Relaxed structures from a DFT study of interstitial Se in ZnSe (F-43m)

They can include metastable forms and reference structures, such as a clean host or a free molecule. Learned potentials proposed many of the starting structures, and made any amorphous part.

A periodic cell (Se129Zn128), relaxed in HSE06:
257
Lattice="-11.4021 11.4021 11.4021 11.4021 -11.4021 11.4021 11.4021 11.4021 -11.4021" pbc="T T T"
Se 9.974 7.131 -7.094
Se 12.823 9.959 -7.133
Se 9.976 12.811 -7.142
Zn 11.403 5.694 -5.664
Zn 14.256 8.543 -5.706
Zn 8.538 8.565 -5.679
Zn 5.696 11.41 -5.693
Zn 11.398 11.39 -5.714
Se 4.357 15.665 -4.351
Se 9.976 4.276 -4.254
Se 7.112 7.131 -4.261
Se 12.835 7.129 -4.265
Se 9.979 9.976 -4.272
Se 7.146 12.823 -4.287
Se 15.73 4.285 -4.23
Zn 2.976 17.135 -2.975
Zn 8.559 11.403 -2.85
Zn 5.73 14.251 -2.867
Zn 5.69 2.849 -2.842
Zn 11.414 2.847 -2.84
Zn 17.136 2.841 -2.821
Zn 8.538 5.705 -2.84
Zn 14.263 5.702 -2.842
Zn 11.399 8.547 -2.848
Zn 5.692 8.561 -2.84
Se 1.619 15.658 -1.604
Se 4.272 1.421 -1.42
Se 9.973 1.433 -1.425
Se 15.688 1.418 -1.42
Se 1.408 4.271 -1.408
Se 7.116 4.276 -1.423
Se 12.837 4.275 -1.423
Se 4.265 7.133 -1.42
Se 9.979 7.118 -1.425
Se 7.144 9.968 -1.429
Se 12.816 9.97 -1.423
Se 4.321 12.807 -1.449
Zn 0.328 17.159 -0.148
Zn 5.716 0.013 -0.001
Zn 11.393 0.007 0.002
Zn 2.844 2.844 0.004
Zn 14.262 2.848 0.001
Zn 19.958 2.84 0.004
Zn 8.549 2.858 0.001
Zn -0.005 5.712 0.004
Zn 5.69 5.703 0.001
Zn 11.404 5.694 0.001
Zn 8.56 8.544 0.002
Zn 14.236 8.539 -0.001
Zn 2.841 8.57 -0.004
Zn 5.729 11.394 -0.003
Zn 11.398 11.402 0.001
Zn -0.003 11.467 0.018
Zn 2.908 14.233 -0.028
Zn 0.002 22.782 -0.003
Se -0.402 15.131 1.062
Se 4.305 -1.411 1.428
Se 9.975 -1.422 1.427
Se 15.613 -1.376 1.413
Se 1.42 1.41 1.42
Se 7.131 1.435 1.429
Se 12.809 1.446 1.42
Se 18.528 1.412 1.422
Se 4.268 4.275 1.424
Se 9.976 4.276 1.424
Se 15.684 4.276 1.424
Se 1.425 7.139 1.422
Se 7.144 7.105 1.42
Se 12.822 7.116 1.429
Se 4.34 9.927 1.413
Se -1.415 9.998 1.419
Se 9.978 9.973 1.427
Se 1.594 12.716 1.445
Se 7.136 12.827 1.428
Se 4.292 15.674 1.423
Se 1.502 18.579 1.443
Zn 2.845 -0.014 2.843
Zn 19.944 -0.018 2.847
Zn -0.013 2.839 2.83
Zn 17.106 2.844 2.844
Zn 2.847 5.708 2.844
Zn 0.009 8.569 2.847
Zn -2.838 11.408 2.837
Zn -0.013 19.948 2.836
Zn 11.396 -2.848 2.854
Zn 16.98 -2.763 2.886
Zn 8.553 0.006 2.852
Zn 14.215 0.033 2.858
Zn 5.693 2.851 2.851
Zn 11.395 2.861 2.857
Zn 8.558 5.691 2.857
Zn 14.259 5.7 2.851
Zn 5.738 8.518 2.858
Zn 11.399 8.546 2.852
Zn 2.972 11.315 2.887
Zn 8.557 11.399 2.854
Zn 5.714 14.25 2.857
Zn 2.88 17.094 2.857
Zn 0.27 14.082 3.101
Se 1.395 4.282 4.242
Se 4.297 -4.277 4.284
Se 9.975 -4.274 4.28
Se 15.637 -4.268 4.304
Se 7.132 -1.428 4.27
Se 12.813 -1.417 4.279
Se 18.511 -1.424 4.285
Se 4.262 1.418 4.262
Se 9.972 1.432 4.278
Se 15.676 1.426 4.273
Se 7.12 4.275 4.276
Se 12.833 4.277 4.276
Se -1.425 7.142 4.26
Se 4.276 7.126 4.273
Se 9.98 7.119 4.278
Se 1.441 9.975 4.285
Se 7.14 9.968 4.279
Se 12.821 9.979 4.27
Se -1.424 12.823 4.307
Se 4.316 12.819 4.305
Se -4.382 15.657 4.394
Se 1.53 15.699 4.394
Zn 2.799 2.839 5.649
Zn -5.65 5.712 5.649
Zn 5.722 -5.699 5.71
Zn 11.396 -5.697 5.711
Zn 8.554 -2.846 5.704
Zn 14.221 -2.839 5.721
Zn 5.69 -0.013 5.682
Zn 11.395 0.008 5.705
Zn -2.839 2.845 5.684
Zn 14.254 2.849 5.7
Zn 8.541 2.851 5.704
Zn -0.012 5.707 5.685
Zn 5.699 5.703 5.7
Zn 11.412 5.7 5.704
Zn 2.855 8.544 5.709
Zn 8.558 8.544 5.705
Zn -2.847 8.564 5.688
Zn 0.012 11.389 5.723
Zn 5.731 11.39 5.721
Zn 11.399 11.397 5.704
Zn -2.852 14.26 5.738
Zn 17.022 -5.686 5.779
Zn 2.93 14.237 5.779
Se 9.976 -7.126 7.137
Se 7.136 -4.27 7.134
Se 12.806 -4.267 7.146
Se 4.269 -1.43 7.12
Se 9.969 -1.416 7.127
Se 15.672 -1.423 7.129
Se 1.41 1.417 7.111
Se 7.103 1.414 7.101
Se 12.824 1.426 7.125
Se -1.426 4.276 7.114
Se 4.194 4.289 7.051
Se 9.976 4.276 7.122
Se -4.261 7.134 7.111
Se 1.405 7.131 7.115
Se 7.129 7.126 7.125
Se 12.85 7.138 7.101
Se -7.12 9.981 7.12
Se -1.428 9.978 7.13
Se 4.281 9.974 7.129
Se 9.983 9.967 7.127
Se -4.284 12.825 7.137
Se 1.439 12.823 7.141
Se 7.147 12.818 7.146
Se 15.625 -7.135 7.172
Zn 5.575 2.819 8.426
Zn 5.699 -2.848 8.549
Zn 2.826 -0.015 8.539
Zn 8.549 0.016 8.546
Zn -0.005 2.848 8.541
Zn -2.846 5.703 8.541
Zn 2.821 5.703 8.536
Zn 11.404 8.536 8.546
Zn -5.678 8.566 8.539
Zn -8.55 11.4 8.549
Zn 11.394 -8.558 8.562
Zn 8.558 -5.695 8.562
Zn 14.219 -5.691 8.581
Zn 11.393 -2.827 8.565
Zn 14.251 0.004 8.55
Zn 11.398 2.86 8.556
Zn 8.554 5.691 8.557
Zn 5.702 8.547 8.55
Zn -0.008 8.551 8.552
Zn -2.848 11.407 8.555
Zn 2.859 11.393 8.562
Zn 8.559 11.378 8.565
Se 6.932 4.295 9.798
Se 7.143 -7.122 9.994
Se 4.279 -4.271 9.982
Se 9.975 -4.261 9.985
Se 7.117 -1.417 9.969
Se 12.813 -1.394 9.986
Se -1.424 1.427 9.976
Se 4.244 1.411 9.958
Se 9.918 1.465 9.984
Se -4.266 4.278 9.971
Se 1.415 4.274 9.971
Se -7.095 7.14 9.958
Se -1.427 7.124 9.976
Se 4.23 7.147 9.953
Se 10.035 7.087 9.984
Se 7.14 9.946 9.986
Se -9.969 9.969 9.969
Se -4.265 9.984 9.979
Se 1.407 9.985 9.973
Se 9.978 12.813 9.985
Zn 8.222 2.794 11.255
Zn 5.707 -5.695 11.406
Zn 8.549 -2.828 11.399
Zn 5.651 -0.034 11.387
Zn 2.841 2.848 11.393
Zn -2.847 2.853 11.401
Zn -5.692 5.704 11.394
Zn -0.004 5.699 11.401
Zn 5.643 5.721 11.375
Zn 8.554 8.487 11.42
Zn -8.502 8.586 11.388
Zn -2.847 8.552 11.403
Zn 2.822 8.56 11.399
Zn 5.71 11.383 11.398
Se 8.952 4.822 12.464
Se 9.976 -7.126 12.816
Se 7.131 -4.26 12.822
Se 4.246 -1.439 12.83
Se 1.417 1.429 12.826
Se 7.049 1.375 12.845
Se -1.426 4.276 12.829
Se 4.258 4.279 12.825
Se -4.269 7.123 12.826
Se 1.415 7.127 12.83
Se 6.957 7.237 12.848
Se 9.966 9.956 12.821
Zn 8.564 -5.69 14.232
Zn 5.706 -2.837 14.245
Zn 2.837 0.005 14.252
Zn -0.004 2.851 14.256
Zn 5.671 2.859 14.259
Zn -2.847 5.7 14.256
Zn 2.837 5.704 14.259
Zn -5.689 8.547 14.252
Zn 8.281 5.871 14.504
Se 7.156 -7.133 15.644
Se 4.289 -4.268 15.664
Se 7.13 -1.408 15.671
Se -1.425 1.424 15.682
Se 4.254 1.427 15.686
Se -4.266 4.273 15.685
Se 1.414 4.278 15.685
Zn 2.861 -2.838 17.084
Zn 5.696 0.008 17.098
Zn -2.845 2.846 17.113
Zn 2.829 2.848 17.112
Se 1.415 1.419 18.537

A periodic cell (Se129Zn128, charge +1, net moment 1 μB), relaxed in DD-r2SCAN (15.6% exact exchange):
257
Lattice="-11.328 11.328 11.328 11.328 -11.328 11.328 11.328 11.328 -11.328" pbc="T T T"
Zn 11.322 8.515 -8.51
Se 7.072 9.91 -7.071
Se 12.745 9.9 -7.084
Se 9.912 12.733 -7.091
Se 9.939 7.106 -7.027
Zn 5.66 11.335 -5.657
Zn 11.323 11.321 -5.674
Zn 5.569 5.688 -5.57
Zn 11.338 5.656 -5.598
Zn 8.484 8.527 -5.619
Se 7.097 12.739 -4.259
Se 4.315 15.564 -4.311
Se 9.91 4.248 -4.221
Se 15.634 4.261 -4.194
Se 7.068 7.086 -4.232
Se 12.758 7.089 -4.227
Se 9.92 9.92 -4.233
Zn 2.957 17.035 -2.948
Zn 5.654 2.829 -2.82
Zn 11.341 2.827 -2.813
Zn 17.029 2.822 -2.795
Zn 2.797 5.674 -2.799
Zn 8.481 5.67 -2.812
Zn 14.174 5.666 -2.814
Zn 5.655 8.507 -2.817
Zn 11.326 8.494 -2.819
Zn 8.501 11.335 -2.825
Zn 5.695 14.161 -2.849
Se 1.583 15.559 -1.569
Se 4.241 1.409 -1.411
Se 9.91 1.423 -1.413
Se 15.584 1.41 -1.41
Se 1.397 4.244 -1.398
Se 7.069 4.247 -1.412
Se 12.753 4.248 -1.411
Se 4.239 7.086 -1.411
Se 9.914 7.074 -1.412
Se 7.094 9.907 -1.417
Se 12.735 9.909 -1.41
Se 4.288 12.725 -1.441
Zn 0.332 17.161 -0.251
Zn 5.677 0.011 -0.002
Zn 11.322 0.006 0.004
Zn 2.827 2.829 0.003
Zn 8.493 2.837 0.003
Zn 14.169 2.831 0.004
Zn -0.008 5.672 0.006
Zn 5.654 5.665 0.003
Zn 11.329 5.658 0.003
Zn 2.825 8.506 -0.002
Zn 8.503 8.491 0.004
Zn 14.144 8.484 0
Zn -0.004 11.339 0.009
Zn 5.693 11.323 0
Zn 11.323 11.329 0.003
Zn 2.91 14.138 -0.022
Se -0.363 15.054 1.065
Se 4.272 -1.405 1.42
Se 9.911 -1.414 1.416
Se 15.533 -1.386 1.406
Se 1.412 1.405 1.412
Se 7.082 1.423 1.418
Se 12.734 1.429 1.412
Se 18.408 1.407 1.414
Se 4.24 4.248 1.415
Se 9.912 4.247 1.415
Se 15.582 4.25 1.416
Se 1.414 7.092 1.412
Se 7.093 7.064 1.411
Se 12.739 7.072 1.42
Se -1.411 9.922 1.411
Se 4.298 9.876 1.404
Se 9.913 9.911 1.417
Se 1.56 12.635 1.426
Se 7.089 12.746 1.418
Se 4.267 15.573 1.415
Se 1.475 18.442 1.433
Zn 11.321 -2.83 2.833
Zn 2.829 -0.006 2.824
Zn 8.498 0.004 2.829
Zn 14.134 0.023 2.837
Zn 19.813 -0.002 2.835
Zn -0.012 2.825 2.814
Zn 5.656 2.832 2.828
Zn 11.325 2.839 2.833
Zn 16.995 2.83 2.827
Zn 2.827 5.668 2.824
Zn 8.501 5.655 2.833
Zn 14.169 5.667 2.83
Zn 0.008 8.502 2.832
Zn 5.695 8.469 2.837
Zn 11.326 8.493 2.83
Zn 8.502 11.327 2.834
Zn 5.685 14.156 2.842
Zn 2.88 16.986 2.842
Zn 16.895 -2.76 2.87
Zn 2.949 11.237 2.889
Zn 0.345 13.968 3.141
Zn -3.121 17.249 3.172
Se 9.913 -4.25 4.248
Se 7.086 -1.417 4.241
Se 12.734 -1.41 4.247
Se 4.236 1.411 4.236
Se 9.91 1.421 4.245
Se 15.579 1.414 4.243
Se 7.073 4.248 4.244
Se 12.751 4.249 4.244
Se 1.387 4.256 4.217
Se -1.418 7.094 4.238
Se 4.243 7.084 4.241
Se 9.914 7.075 4.247
Se 7.09 9.907 4.248
Se 12.736 9.913 4.246
Se 4.271 -4.244 4.256
Se 15.542 -4.241 4.269
Se 1.422 9.912 4.26
Se 4.285 12.739 4.277
Se -1.412 12.759 4.261
Se -4.364 15.564 4.364
Se 1.542 15.612 4.384
Zn 5.651 -0.015 5.64
Zn 2.781 2.821 5.613
Zn -5.62 5.678 5.62
Zn 5.686 -5.662 5.673
Zn 11.321 -5.662 5.672
Zn 2.838 -2.837 5.663
Zn 8.497 -2.835 5.657
Zn 14.131 -2.819 5.68
Zn 11.323 0.006 5.657
Zn -2.822 2.831 5.652
Zn 8.482 2.827 5.65
Zn 14.166 2.832 5.653
Zn -0.011 5.669 5.651
Zn 5.655 5.665 5.65
Zn 11.34 5.666 5.652
Zn -2.829 8.511 5.651
Zn 2.835 8.488 5.674
Zn 8.501 8.491 5.657
Zn 0.006 11.319 5.689
Zn 5.695 11.315 5.686
Zn 11.324 11.324 5.668
Zn -2.833 14.176 5.702
Zn 2.928 14.139 5.764
Se 4.17 4.263 7.007
Se 9.912 -7.08 7.089
Se 15.522 -7.092 7.13
Se 7.09 -4.242 7.087
Se 12.729 -4.243 7.093
Se 4.243 -1.419 7.075
Se 9.912 -1.418 7.068
Se 15.573 -1.416 7.08
Se 1.402 1.411 7.066
Se 7.06 1.404 7.053
Se 12.747 1.416 7.072
Se -1.417 4.25 7.07
Se 9.912 4.246 7.062
Se -4.235 7.091 7.066
Se 1.397 7.086 7.072
Se 7.073 7.084 7.068
Se 12.755 7.088 7.065
Se -7.076 9.916 7.076
Se -1.421 9.918 7.083
Se 4.251 9.911 7.082
Se 9.911 9.901 7.082
Se -4.252 12.746 7.086
Se 1.427 12.74 7.095
Se 7.098 12.737 7.098
Zn 5.533 2.794 8.363
Zn 11.321 -8.499 8.504
Zn 8.502 -5.66 8.503
Zn 5.66 -2.834 8.491
Zn 11.32 -2.821 8.502
Zn 2.805 -0.016 8.481
Zn 8.484 -0.017 8.459
Zn 14.162 0.001 8.488
Zn -0.006 2.831 8.486
Zn 11.327 2.84 8.469
Zn 8.483 5.646 8.455
Zn -2.827 5.67 8.485
Zn 2.802 5.665 8.482
Zn -5.639 8.514 8.483
Zn -0.008 8.498 8.497
Zn 5.661 8.493 8.492
Zn 11.326 8.491 8.485
Zn -2.829 11.336 8.501
Zn 2.84 11.318 8.51
Zn 8.504 11.314 8.508
Se 6.898 4.27 9.736
Se 7.098 -7.073 9.932
Se 4.254 -4.241 9.922
Se 9.91 -4.236 9.917
Se 7.072 -1.41 9.904
Se 12.737 -1.397 9.911
Se -1.414 1.421 9.914
Se 4.216 1.405 9.892
Se 9.885 1.418 9.885
Se 1.405 4.248 9.906
Se -4.238 4.251 9.905
Se 9.91 7.044 9.916
Se -7.05 7.095 9.899
Se -1.418 7.081 9.91
Se 4.211 7.097 9.892
Se -4.238 9.92 9.914
Se 1.402 9.918 9.911
Se 7.085 9.89 9.918
Se 12.744 9.898 9.909
Se 9.912 12.734 9.919
Zn 8.129 2.653 11.022
Zn 8.502 -8.502 11.335
Zn 5.67 -5.659 11.335
Zn 8.488 -2.824 11.321
Zn 5.6 -0.046 11.305
Zn -2.827 2.837 11.328
Zn 2.813 2.826 11.316
Zn -5.646 5.668 11.318
Zn -0.007 5.663 11.326
Zn 5.595 5.673 11.303
Zn -8.445 8.532 11.315
Zn -2.827 8.498 11.327
Zn 2.804 8.502 11.327
Zn -11.323 11.322 11.322
Zn 5.669 11.319 11.328
Zn 8.491 8.485 11.351
Se 8.873 4.516 12.605
Se 9.91 -7.078 12.738
Se 7.083 -4.234 12.744
Se 1.408 1.42 12.744
Se 7.004 1.376 12.746
Se -1.416 4.248 12.746
Se 4.226 4.251 12.74
Se -4.24 7.077 12.742
Se 1.406 7.08 12.745
Se 9.905 9.906 12.741
Se 4.219 -1.429 12.752
Se 6.964 7.152 12.756
Zn 8.506 -5.654 14.146
Zn 8.511 0.005 14.137
Zn 5.67 -2.819 14.157
Zn 2.814 0.003 14.161
Zn -0.006 2.832 14.164
Zn 5.613 2.839 14.167
Zn -2.827 5.662 14.161
Zn 2.811 5.669 14.168
Zn -5.647 8.494 14.157
Se 7.104 -7.084 15.55
Se 4.258 -4.238 15.568
Se 7.087 -1.39 15.566
Se -1.416 1.414 15.581
Se 4.227 1.415 15.586
Se -4.238 4.247 15.583
Se 1.406 4.248 15.583
Zn 2.839 -2.818 16.977
Zn 5.662 0.007 16.991
Zn -2.826 2.829 17.002
Zn 2.808 2.83 17.003
Se 1.404 1.408 18.417
Zn 2.831 -0.003 19.822

A periodic cell (Se129Zn128), relaxed in DD-r2SCAN (15.6% exact exchange):
257
Lattice="-11.328 11.328 11.328 11.328 -11.328 11.328 11.328 11.328 -11.328" pbc="T T T"
Se 9.91 7.083 -7.05
Se 12.739 9.894 -7.086
Se 9.911 12.727 -7.095
Zn 14.164 8.487 -5.669
Zn 5.659 11.337 -5.654
Zn 11.323 11.315 -5.676
Zn 11.329 5.655 -5.629
Zn 8.484 8.508 -5.642
Se 7.1 12.74 -4.258
Se 4.331 15.563 -4.323
Se 9.911 4.248 -4.226
Se 15.63 4.257 -4.2
Se 7.066 7.085 -4.233
Se 12.751 7.082 -4.238
Se 9.914 9.911 -4.244
Zn 2.96 17.026 -2.958
Zn 5.653 2.831 -2.824
Zn 11.34 2.829 -2.821
Zn 17.026 2.822 -2.8
Zn 8.483 5.668 -2.821
Zn 14.17 5.666 -2.824
Zn 5.655 8.505 -2.82
Zn 11.325 8.49 -2.829
Zn 2.831 11.332 -2.833
Zn 8.504 11.328 -2.831
Zn 5.693 14.159 -2.847
Se 1.614 15.555 -1.597
Se 4.244 1.411 -1.41
Se 9.908 1.425 -1.415
Se 15.586 1.409 -1.41
Se 1.398 4.243 -1.397
Se 7.069 4.249 -1.414
Se 12.754 4.248 -1.414
Se 4.237 7.087 -1.41
Se 9.915 7.071 -1.415
Se 7.099 9.903 -1.419
Se 12.731 9.905 -1.413
Se 4.295 12.722 -1.44
Zn 0.328 17.046 -0.151
Zn 5.68 0.013 0
Zn 11.318 0.008 0.003
Zn 2.825 2.825 0.005
Zn 8.493 2.84 0.001
Zn 14.17 2.83 0.002
Zn 19.828 2.821 0.006
Zn -0.005 5.675 0.006
Zn 5.653 5.666 0.002
Zn 11.33 5.656 0.001
Zn 2.822 8.515 -0.004
Zn 8.505 8.488 0.003
Zn 14.143 8.483 0
Zn 5.693 11.319 -0.002
Zn 11.324 11.328 0.002
Zn -0.001 11.394 0.02
Zn 2.89 14.138 -0.027
Zn 0.001 22.633 -0.002
Se -0.392 15.042 1.073
Se 4.278 -1.402 1.419
Se 9.91 -1.412 1.418
Se 15.506 -1.362 1.405
Se 1.41 1.4 1.412
Se 7.084 1.427 1.421
Se 12.723 1.439 1.411
Se 18.407 1.403 1.413
Se 4.24 4.247 1.416
Se 9.911 4.248 1.415
Se 15.582 4.249 1.416
Se 1.416 7.094 1.413
Se 7.099 7.057 1.411
Se 12.738 7.07 1.421
Se -1.405 9.934 1.41
Se 4.316 9.858 1.405
Se 9.913 9.908 1.418
Se 1.595 12.623 1.439
Se 7.089 12.744 1.419
Se 4.262 15.572 1.414
Se 1.491 18.458 1.433
Zn 11.322 -2.829 2.836
Zn 2.827 -0.015 2.825
Zn 8.498 0.006 2.835
Zn 14.119 0.037 2.841
Zn 19.813 -0.018 2.829
Zn -0.014 2.82 2.811
Zn 5.656 2.833 2.834
Zn 11.32 2.843 2.84
Zn 16.994 2.825 2.826
Zn 2.828 5.671 2.826
Zn 8.503 5.653 2.84
Zn 14.167 5.663 2.834
Zn 0.009 8.514 2.829
Zn 5.704 8.459 2.841
Zn 11.325 8.49 2.835
Zn -2.82 11.335 2.818
Zn 8.501 11.325 2.836
Zn 5.676 14.158 2.839
Zn 2.859 16.984 2.84
Zn -0.014 19.817 2.818
Zn 16.861 -2.737 2.874
Zn 2.962 11.233 2.874
Zn 0.283 13.978 3.086
Se 7.085 -1.418 4.243
Se 4.234 1.408 4.236
Se 15.574 1.417 4.246
Se 1.384 4.255 4.214
Se -1.416 7.097 4.233
Se 4.248 7.079 4.246
Se 12.737 9.915 4.243
Se 4.269 -4.249 4.257
Se 9.91 -4.246 4.253
Se 15.532 -4.239 4.279
Se 12.728 -1.407 4.252
Se 18.391 -1.414 4.259
Se 9.907 1.424 4.252
Se 7.073 4.247 4.25
Se 12.749 4.249 4.25
Se 9.916 7.072 4.252
Se 1.432 9.91 4.259
Se 7.094 9.903 4.252
Se -1.415 12.742 4.277
Se 4.291 12.735 4.279
Se -4.358 15.557 4.369
Se 1.524 15.595 4.369
Zn 5.652 -0.013 5.645
Zn -2.82 2.827 5.648
Zn 2.779 2.82 5.612
Zn -5.612 5.676 5.611
Zn -0.013 5.67 5.648
Zn 5.685 -5.661 5.673
Zn 11.321 -5.66 5.675
Zn 16.907 -5.647 5.746
Zn 8.498 -2.827 5.668
Zn 14.126 -2.819 5.687
Zn 11.32 0.008 5.669
Zn 8.485 2.833 5.669
Zn 14.161 2.831 5.665
Zn 5.661 5.665 5.665
Zn 11.337 5.663 5.669
Zn -2.829 8.51 5.652
Zn 2.836 8.488 5.674
Zn 8.503 8.488 5.669
Zn 0.011 11.316 5.685
Zn 5.696 11.315 5.687
Zn 11.324 11.323 5.668
Zn 2.915 14.144 5.746
Zn -2.834 14.169 5.699
Se 4.164 4.261 7.005
Se 9.911 -7.08 7.091
Se 15.52 -7.089 7.128
Se 7.09 -4.242 7.089
Se 12.721 -4.239 7.101
Se 4.241 -1.421 7.075
Se 9.904 -1.406 7.082
Se 15.57 -1.414 7.083
Se 1.4 1.408 7.066
Se 7.057 1.404 7.056
Se 12.741 1.416 7.079
Se -1.417 4.248 7.069
Se 9.911 4.248 7.078
Se -4.233 7.089 7.066
Se 1.394 7.085 7.07
Se 7.082 7.08 7.08
Se 12.766 7.092 7.056
Se -7.074 9.917 7.075
Se -1.42 9.914 7.084
Se 4.252 9.91 7.083
Se 9.919 9.902 7.082
Se -4.256 12.742 7.09
Se 1.429 12.739 7.095
Se 7.101 12.735 7.101
Zn 5.535 2.798 8.37
Zn 11.32 -8.502 8.507
Zn 8.503 -5.658 8.507
Zn 14.125 -5.654 8.528
Zn 5.662 -2.83 8.494
Zn 11.319 -2.808 8.511
Zn 2.807 -0.015 8.484
Zn 8.493 0.016 8.492
Zn -0.005 2.83 8.487
Zn 11.325 2.841 8.502
Zn -2.828 5.666 8.487
Zn 2.802 5.665 8.481
Zn 8.497 5.655 8.503
Zn -5.64 8.512 8.484
Zn -0.009 8.496 8.497
Zn 5.664 8.492 8.495
Zn 11.33 8.48 8.492
Zn -8.495 11.326 8.494
Zn -2.83 11.334 8.499
Zn 2.84 11.319 8.507
Zn 8.504 11.304 8.511
Se 6.881 4.269 9.731
Se 7.097 -7.075 9.931
Se 4.251 -4.243 9.918
Se 9.91 -4.233 9.921
Se 7.071 -1.408 9.905
Se 12.73 -1.385 9.921
Se -1.415 1.418 9.912
Se 4.215 1.402 9.894
Se 9.855 1.456 9.92
Se 1.406 4.246 9.907
Se -4.239 4.25 9.907
Se 9.968 7.04 9.92
Se -7.048 7.095 9.894
Se -1.418 7.078 9.912
Se 4.199 7.102 9.888
Se -9.905 9.904 9.905
Se -4.237 9.919 9.915
Se 1.396 9.921 9.909
Se 7.093 9.881 9.922
Se 9.913 12.729 9.921
Zn 8.167 2.778 11.177
Zn 5.669 -5.657 11.333
Zn 8.494 -2.809 11.326
Zn 5.614 -0.034 11.314
Zn -2.829 2.834 11.328
Zn 2.823 2.83 11.321
Zn -5.656 5.666 11.321
Zn -0.004 5.662 11.328
Zn 5.605 5.686 11.301
Zn 8.496 8.43 11.348
Zn -8.447 8.53 11.314
Zn -2.829 8.496 11.33
Zn 2.802 8.506 11.326
Zn 5.672 11.309 11.324
Se 8.889 4.781 12.403
Se 9.911 -7.08 12.734
Se 7.084 -4.231 12.74
Se 4.217 -1.43 12.747
Se 1.408 1.42 12.743
Se -1.417 4.248 12.747
Se 4.233 4.252 12.742
Se -4.241 7.076 12.743
Se 1.405 7.08 12.747
Se 9.9 9.89 12.738
Se 7.004 1.366 12.761
Se 6.9 7.201 12.767
Zn 8.509 -5.652 14.139
Zn 5.668 -2.817 14.153
Zn 2.818 0.005 14.16
Zn -0.005 2.833 14.165
Zn 5.636 2.84 14.168
Zn -2.829 5.663 14.165
Zn 2.819 5.666 14.167
Zn -5.652 8.491 14.16
Zn 8.212 5.846 14.414
Se 7.111 -7.087 15.542
Se 4.261 -4.24 15.563
Se 7.083 -1.398 15.57
Se -1.415 1.415 15.581
Se 4.225 1.417 15.585
Se -4.238 4.245 15.584
Se 1.405 4.251 15.584
Zn 2.842 -2.818 16.973
Zn 5.659 0.009 16.987
Zn -2.827 2.828 17.003
Zn 2.81 2.83 17.001
Se 1.405 1.41 18.417
